DFT results

DFT (r2SCAN) run on Ag3Ca2AsO6 (C2/m) finished: effective longitudinal optical phonon frequency = 66 meV
DFT (r2SCAN) run on 2-MnP4 (P-1) finished: effective longitudinal optical phonon frequency = 50 meV